With r²SCAN+SOC, we obtain for the (10-11) surface plane of hafnium zirconium nitride (Hf2Zr3N4) [No. 164] (5.4-Å-thick slab) (remark: doubtful: it includes the strain energy of another functional's geometry) a surface energy of 2.23 J/m².
Calculations on zirconium replacing silver in delafossite silver indium oxide (1/16 substitution) with DFT-HSE06 (remark: doubtful: it includes the strain energy of another functional's geometry) yield a substitution energy of -1.03 eV.
With DFT-r2SCAN, we obtain for intermetallic Nb5Mo4Co(110) [No. 123] (4.5-Å-thick slab) a work function of 4.42 eV.
With DFT-HSE06, we obtain for the (10-10) surface plane of cobalt nickel germanide (CoNiGe) [No. 189] (11.4-Å-thick slab) a calculated band gap of 0.00 eV.
With DFT-HSE06, we obtain for a neutral cadmium-on-tellurium antisite defect in ordered CdS0.25Se0.25Te0.5 [No. 38] (32-atom host supercell) a calculated widest gap near the Fermi level of 1.059 eV and a calculated gap between filled and empty levels of 1.059 eV.
Calculations on the (001) surface plane of scandium niobium germanide (ScNbGe) [No. 139] (22.2-Å-thick slab) with DFT-HSE06 yield a density of states within about 0.2 eV of the Fermi level of 0.635 states/eV per atom.
Calculations on In6GaSn2 [C2/m] with DFT-PBEsol yield a lowest optical phonon at the zone centre (negative if imaginary) of 23.23 cm⁻¹.
Calculations on phosphorus replacing boron in Fe4CoB2Si [No. 69] (1/8 substitution) with DFT-r2SCAN yield a density of states within about 0.4 eV of the Fermi level of 0.691 states/eV per atom, a spin polarisation near the Fermi level of -54.47 %, a net spin moment of the cell of 39.65 μB and a largest spin moment on one atom of 2.430 μB.
With DFT-HSE06, we obtain for intermetallic Ir4Ni(100) [No. 87] (14.9-Å-thick slab) a calculated band gap of 0.00 eV.
With DFT-r2SCAN, we obtain for a neutral selenium-on-sulfur antisite defect (site 1 of 2) in ordered CdS0.25Se0.75 [No. 6] (32 atoms per supercell, pure elements as reference) a defect formation energy of 0.11 eV.
Calculations on zirconium nickel arsenide (ZrNi5As) [No. 123] with r²SCAN+SOC yield a density of states within about 0.4 eV of the Fermi level of 0.418 states/eV per atom.
With r²SCAN+rVV10, we obtain for a neutral vacant ruthenium site (14-fold site) in intermetallic Ru3IrCu2Al6 [No. 123] (48 atoms per supercell, pure elements as reference) a defect formation energy of 1.66 eV.